DFT results

C incorporated on the O sublattice (C_O) in monoclinic hafnium(IV) oxide (P2₁/c) (3-coordinate O site, mean O–Hf bond length 2.08 Å, spin-only moments 1 μB (charge +5) and 0 μB (charge +4)) was studied in HISS (remark: it has rearranged away from the named sites; one charge is never the lowest (negative U); one vibration describes it poorly; the host also self-traps holes; such barriers missed their lab check, and real ones can be far lower), where its classical capture barrier from the configuration-coordinate curves (hole capture at charge +4) equals 0.48 eV and its Marcus capture barrier (hole capture at charge +4) equals 0.09 eV.